First-principles data

α-quartz silicon dioxide, B–C complex (B_Si–C_O), charge 0, spin 1/2, about C1 symmetry, nucleus: O with 2 Si at 1.61 to 1.62 Å, 2.79 Å from the atom with the most spin by r2SCAN on HSE06 geometries (remark: in a test radical the isotropic part was over 25% off the all-electron value) -> isotropic hyperfine parameter a for ¹⁷O -6.43 MHz, anisotropic part b of the ¹⁷O hyperfine interaction (A∥ = a_iso + 2b) -3.02 MHz
monoclinic HfO2 [P21/c], C on O's site next to Si on Hf's site, charge +3, spin 1/2, on the O site with 3 Hf at a mean 2.08 Å, about C1 symmetry, nucleus: O with 1 Si at 1.75 Å and 3 Hf at 2.20 to 2.42 Å, 2.62 Å from the atom with the most spin by r2SCAN on HSE06 geometries (remark: in a test radical the isotropic part was over 25% off the all-electron value) -> isotropic hyperfine parameter a for ¹⁷O -8.52 MHz, anisotropic part b of the ¹⁷O hyperfine interaction (A∥ = a_iso + 2b) -3.08 MHz
α-aluminium oxide, Ga incorporated on the Al sublattice (Ga_Al), charge +1, spin 1/2, about C1 symmetry, nucleus: O with 3 Al at 1.85 to 2.03 Å, with the most spin by r2SCAN on HSE06 geometries (remark: in a test radical the isotropic part was over 25% off the all-electron value) -> isotropic hyperfine parameter a for ¹⁷O -71.0 MHz, anisotropic part b of the ¹⁷O hyperfine interaction (A∥ = a_iso + 2b) -80.4 MHz